compound & symmetry & experiment & method & birefringence & RI \\
\hline
Ga₃LaBaO₇ & Cmm2, orthorhombic & - & r2SCAN, of the electrons alone, at long wavelengths & 0.032 & 1.861 \\
Sc₂MnNiO₆ & P2₁/c, monoclinic & - & HSE06, on the structure from r2SCAN+U, of the electrons alone, at long wavelengths & 0.076 & 2.354 \\
WZnN₂ & P6₃mc, hexagonal & - & r2SCANh, of the electrons alone, at long wavelengths & 0.515 & 3.346 \\
Lu₂EuO₄ & Pnma, orthorhombic & - & HSE06, on the structure from r2SCAN, of the electrons alone, at long wavelengths & 0.071 & 2.040 \\
SmTlTe₂ & R-3m, rhombohedral & - & r2SCANh, of the electrons alone, at long wavelengths & 0.044 & 2.890 \\
AlVO3 & R-3 & - & HSE06, on the structure from r2SCAN+U, of the electrons alone, at long wavelengths & 0.130 & 2.053 \\
Zn₂SiO₄ & Pbca, orthorhombic & Zn2SiO4 (rhombohedral, R-3): size of the birefringence = 0.02; Zn2SiO4 (willemite, R-3): refractive index = 1.69 (at 589 nm, single value) & r2SCAN, of the electrons alone, at long wavelengths & 0.027 & 1.787 \\
DyLaO₃ & Pnma, orthorhombic & - & r2SCAN, of the electrons alone, at long wavelengths & 0.061 & 2.071 \\
Ti₃Sr₂O₈ & Cmm2, orthorhombic & - & r2SCANh, of the electrons alone, at long wavelengths & 0.010 & 2.220 \\
ilmenite-type NbLiO₃ & - & NbLiO3 (R3c): size of the birefringence = 0.09 (single crystal, at 589 nm), refractive index = 2.29 (single crystal, at 633 nm, listed as n0) & r2SCANh, of the electrons alone, at long wavelengths & 0.361 & 1.998 \\
AgCd2AlS4 & I-42m & - & r2SCANh, of the electrons alone, at long wavelengths & 0.035 & 2.250 \\
NbInO₄ & P2/c, monoclinic & - & HSE06, of the electrons alone, at long wavelengths & 0.098 & 2.123 \\
Ba₃Ge₂P₄ & P2₁/c, monoclinic & - & r2SCAN, of the electrons alone, at long wavelengths & 0.240 & 3.048 \\
Zn₂TeSe & P-4m2, tetragonal & - & HSEsol, of the electrons alone, at long wavelengths & 0.001 & 2.619 \\
Nb₄Sr₅O₁₅ & P-3c1, trigonal & - & r2SCANh, of the electrons alone, at long wavelengths & 0.129 & 2.068 \\
Ba₂Ge₃O₈ & C2/m, monoclinic & - & r2SCANh, of the electrons alone, at long wavelengths & 0.031 & 1.860 \\
AlCsO₂ & Fd-3m, cubic & - & r2SCAN0, of the electrons alone, at long wavelengths & 0.000 & 1.709 \\
Gd₂SrO₄ & Pnma, orthorhombic & - & HSE06, on the structure from r2SCAN, of the electrons alone, at long wavelengths & 0.054 & 1.964 \\
Mo₂LaO₆ & P2₁, monoclinic & - & HSE06, on the structure from r2SCAN+U, of the electrons alone, at long wavelengths & 0.437 & 2.265 \\
monoclinic NbDyO₄ & - & - & r2SCAN0, of the electrons alone, at long wavelengths & 0.100 & 2.022 \\
Cu2B2Se3S & C2 & - & r2SCAN, of the electrons alone, at long wavelengths & 0.079 & 2.935 \\
K3V3O8 & P-3m1 & - & HSE06, on the structure from r2SCAN, of the electrons alone, at long wavelengths & 0.083 & 1.903 \\
In₂ZnTe₄ & I-4, tetragonal & - & r2SCAN, of the electrons alone, at long wavelengths & 0.030 & 2.954 \\
CaFe2O4-type Al₂MgO₄ & - & Al2MgO4 (Fd-3m): refractive index = 1.72 (mean index) & r2SCAN0, of the electrons alone, at long wavelengths & 0.011 & 1.717 \\
NiBa₃O₄ & Pbam, orthorhombic & - & r2SCAN, of the electrons alone, at long wavelengths & 0.304 & 2.472 \\
In₂CaO₄ & Pnma, orthorhombic & - & r2SCANh, of the electrons alone, at long wavelengths & 0.044 & 1.991 \\
Nb₄Na₂O₁₁ & R3c, rhombohedral & - & r2SCANh, of the electrons alone, at long wavelengths & 0.023 & 2.239 \\
orthorhombic ZrCaO₃ & - & refractive index = 2.06 (orthorhombic perovskite, at 589 nm, greatest principal value) & r2SCANh, of the electrons alone, at long wavelengths & 0.018 & 2.015 \\
Na₅P₃O₁₀·6H₂O & P-1, triclinic & refractive index = 1.45 (at 589 nm, middle principal value) & r2SCAN, of the electrons alone, at long wavelengths & 0.036 & 1.474 \\
Li2CaGeO4 & I-42m & - & r2SCAN, of the electrons alone, at long wavelengths & 0.011 & 1.769 \\
V₂Al₄O₉ & P-3c1, trigonal & - & HSE06, on the structure from r2SCAN+U, of the electrons alone, at long wavelengths & 0.047 & 1.933 \\
Li2ZnGeO4 & Pmn21 & - & r2SCANh, of the electrons alone, at long wavelengths & 0.073 & 1.730 \\